DFT-PBEsol predicts that ordered BaSe$_{0.8}$Te$_{0.2}$ (I4/m) has a hole eff. mass (directional harmonic avg.) of 0.448 m_0, a G$_H$ of 21.53 GPa, a Young's modulus (Voigt–Reuss–Hill average) of 54.35 GPa, a single-crystal elastic constant C11 of 80.78 GPa and a single-crystal elastic constant C12 of 21.54 GPa.

optB86b-vdW gives MgPb$_2$SnTeS$_3$ (Pm) a hole eff. mass (directional harmonic avg.) of 0.228 m_0.

DFT-r2SCAN gives CdZn5S5Se (P3m1) a hole eff. mass (directional harmonic avg.) of 0.472 m_0.

DFT-PBEsol predicts that Ti$_2$N$_2$O (Cmc2$_1$) (remark: doubtful) has a hole eff. mass (directional harmonic avg.) of 1.929 m_0.

DFT-r2SCAN predicts that GaAl2In2BAs6 (Cm) has a hole eff. mass (directional harmonic avg.) of 0.156 m_0, a highest zone-center phonon frequency of the computed cell of 584.2 cm^-1 and a GaAl$_4$BAs$_6$–GaIn$_4$BAs$_6$ mixing energy (Cm endmembers as reference) of -4.486 meV atom⁻¹.

DFT-r2SCAN gives ordered RbInSi$_{0.5}$Ge$_{1.5}$O$_6$ (P1) (remark: doubtful) a hole eff. mass (directional harmonic avg.) of 4.125 m_0.

rVV10 gives ordered Al$_{0.5}$In$_{0.25}$Ga$_{0.25}$Te$_{0.5}$Se$_{0.25}$S$_{0.25}$ (Cm) a hole eff. mass (directional harmonic avg.) of 0.307 m_0, a G$_H$ of 12.89 GPa, a Young's modulus (Voigt–Reuss–Hill average) of 33.21 GPa, a highest zone-center phonon frequency of the computed cell of 352.2 cm^-1, an In$_3$GaTe$_2$SeS–Al$_3$GaTe$_2$SeS mixing energy (Cm endmembers as reference) of -8.178 meV atom⁻¹ and an isotropic Poisson ratio (VRH) of 0.288.

DFT-r2SCAN gives Ca$_3$BSbO$_3$ (P6$_3$/mmc) a hole eff. mass (directional harmonic avg.) of 0.669 m_0.

r2SCAN+D3(BJ)-ATM gives YSc$_2$AlO$_6$ (R3) a hole eff. mass (directional harmonic avg.) of 1.571 m_0, a highest zone-center phonon frequency of the computed cell of 672.3 cm^-1 and an YSc$_3$O$_6$–YAl$_3$O$_6$ mixing energy (R$\bar{3}$ endmembers as reference) of 15.53 meV atom⁻¹.

DFT-PBEsol predicts that ordered Mg$_{0.5}$Cd$_{0.5}$Se$_{0.5}$Te$_{0.5}$ (R3m) has a hole eff. mass (directional harmonic avg.) of 0.248 m_0, a G$_H$ of 13.92 GPa, a Young's modulus (Voigt–Reuss–Hill average) of 37.65 GPa, a single-crystal elastic constant C11 of 67.19 GPa and a single-crystal elastic constant C12 of 34.03 GPa.

r2SCAN+rVV10 gives Ag$_2$SiTeO$_6$ (R3) a hole eff. mass (directional harmonic avg.) of 1.636 m_0.

DFT-PBEsol predicts that KGaAsH (P3m1) (remark: doubtful: two programs disagree under PBEsol) has a hole eff. mass (directional harmonic avg.) of 0.151 m_0.

optB86b-vdW gives SrNbSbO$_6$ (Cm) (remark: doubtful) a hole eff. mass (directional harmonic avg.) of 3.692 m_0.

optPBE-vdW predicts that CsMgAgTe$_2$ (Cmme) has a hole eff. mass (directional harmonic avg.) of 0.768 m_0, a G$_H$ of 7.17 GPa, a Young's modulus (Voigt–Reuss–Hill average) of 18.74 GPa, an isotropic Poisson ratio (VRH) of 0.307 and a polycrystalline longitudinal elastic wave velocity v$_l$ of 2.354 km/s.

DFT-PBEsol predicts that Ca6HfSe2S6 (Fm-3m) has a hole eff. mass (directional harmonic avg.) of 0.564 m_0, a G$_H$ of 34.58 GPa, a Young's modulus (Voigt–Reuss–Hill average) of 84.92 GPa, a single-crystal elastic constant C11 of 115.3 GPa, a single-crystal elastic constant C12 of 20.42 GPa and a single-crystal elastic constant C44 of 27.93 GPa.

TASK gives BeMg$_4$S$_5$ (I$\bar{4}$m2) a hole eff. mass (directional harmonic avg.) of 1.020 m_0.

DFT-PBEsol gives MgZrTiO$_5$ (Cmc2$_1$) (remark: doubtful) a hole eff. mass (directional harmonic avg.) of 1.140 m_0.

revTPSS predicts that BaPbF$_2$Br$_2$ (P4mm) (remark: doubtful) has a hole eff. mass (directional harmonic avg.) of 1.887 m_0.

mBEEF gives Pb$_3$S$_2$Cl$_2$ (C2/m) a hole eff. mass (directional harmonic avg.) of 0.412 m_0.

DFT (LDA) predicts that BaSrTe2 (R3m) has a hole eff. mass (directional harmonic avg.) of 0.346 m_0.

AK13 predicts that K$_5$AgO$_2$Te (P4/mmm) (remark: doubtful) has a hole eff. mass (directional harmonic avg.) of 3.372 m_0.

r2SCAN+rVV10 predicts that barium aluminum niobate (Fm$\bar{3}$m) (remark: doubtful) has a hole eff. mass (directional harmonic avg.) of 1.223 m_0.

WC predicts that Al$_2$CTe (I$\bar{4}$2d) has a hole eff. mass (directional harmonic avg.) of 0.407 m_0.

DFT-PBEsol predicts that Mg$_3$Be$_3$Se$_4$Te$_2$ (P3m1) has a hole eff. mass (directional harmonic avg.) of 0.442 m_0, a G$_H$ of 21.71 GPa, a Young's modulus (Voigt–Reuss–Hill average) of 57.27 GPa, a single-crystal elastic constant C11 of 83.02 GPa and a single-crystal elastic constant C12 of 34.16 GPa.

r2SCAN+D3(BJ)-ATM predicts that Ga$_2$Si$_2$S$_3$O$_3$ (P1) has a hole eff. mass (directional harmonic avg.) of 1.528 m_0.

DFT-PBEsol gives HgZn2S3 (C2) a hole eff. mass (directional harmonic avg.) of 0.507 m_0, a G$_H$ of 29.66 GPa, a Young's modulus (Voigt–Reuss–Hill average) of 77.00 GPa, an isotropic Poisson ratio (VRH) of 0.298 and a polycrystalline longitudinal elastic wave velocity v$_l$ of 4.085 km/s.

mBEEF gives ordered Na$_{0.5}$Li$_{0.5}$InTe$_2$ (I$\bar{4}$) a hole eff. mass (directional harmonic avg.) of 0.502 m_0.

DFT-r2SCAN predicts that ordered Cu$_2$ZnSiSe$_{3.5}$S$_{0.5}$ (Pm) has a hole eff. mass (directional harmonic avg.) of 0.465 m_0, a highest zone-center phonon frequency of the computed cell of 457.8 cm^-1 and a Cu$_2$ZnSiS$_4$–Cu$_2$ZnSiSe$_4$ mixing energy (Pmn21 endmembers as reference) of 0.505 meV atom⁻¹.

DFT-r2SCAN gives ordered Ba$_{1.5}$Sr$_{0.5}$Ag$_2$S$_3$ (Cm) a hole eff. mass (directional harmonic avg.) of 0.681 m_0.

mBJ gives Na$_2$PtS$_2$ (Immm) a hole eff. mass (directional harmonic avg.) of 1.512 m_0.

DFT-PBEsol gives B$_4$P$_2$AsSb (Amm2) a hole eff. mass (directional harmonic avg.) of 0.254 m_0, a G$_H$ of 125.2 GPa, a Young's modulus (Voigt–Reuss–Hill average) of 290.0 GPa, an isotropic Poisson ratio (VRH) of 0.158 and a hardness (Vickers, empirical estimate) of 18.91 GPa.

rVV10 predicts that W$_2$MoS$_5$Te (Cm) has a hole eff. mass (directional harmonic avg.) of 0.879 m_0.